First-principles data

MnSnSb(111) slab (space group Fmmm, No. 69), terminated by Sb over Mn by DFT-r2SCAN → scalar surface stress ½ Tr f (positive if tensile) 1.4 N/m
Ni2Co3O8 (space group C2/m), (110) surface, ending in O over O and Ni by DFT-r2SCAN → scalar surface stress ½ Tr f (positive if tensile) 0.8 N/m
Zr3ON(0001) slab (space group R-3, No. 148), terminated by O over 3 Zr by DFT-r2SCAN → scalar surface stress ½ Tr f (positive if tensile) 0.5 N/m
Rh2AuSn4(10-11) slab (space group R-3m, No. 166), terminated by Sn over Sn and Rh by DFT-r2SCAN → scalar surface stress ½ Tr f (positive if tensile) 0.0 N/m